Calculated properties

We ran DFT (r2SCAN) on chalcopyrite CuGaSe<sub>2</sub> (space group I-42d, no. 122) ((100)-plane biaxial strain: -0.5%) and found that its calculated smallest direct gap is 0.582 eV. When unstrained CuGaSe2 (chalcopyrite, I-42d) is measured, the band gap is 1.68 eV.
We ran DD-RSH-CAM on Cd3SnTe4 (space group I-42m) and found that its calculated smallest direct gap is 2.144 eV.
We ran rev-vdW-DF2 on SiCl<sub>4</sub> (space group I-42m, no. 121) (using the SiBr<sub>4</sub> cell parameters) and found that its calculated smallest direct gap is 5.689 eV.
We ran DFT (LDA) on MgZn<sub>2</sub>S<sub>3</sub> (space group P3m1, no. 156) (using the MgCd<sub>2</sub>S<sub>3</sub> cell parameters) and found that its calculated smallest direct gap is 1.335 eV.